First-principles data

- ZrO<sub>2</sub> (amorphous), reaction Zr-O + H2S → Zr-SH + H-O of one molecule with one Zr-O bond, bare glass before the molecule comes, one 1.96 Å Zr–O bond chosen for a low-energy product, attacked Zr bonded to 6 O, leaving O bonded to 2 Zr at 146° to the reacting bond: r2SCAN+rVV10 (remark: a learned potential made the glass) Bader effective charge of the Zr being attacked 2.64 e, Bader charge on the leaving O atom -1.28 e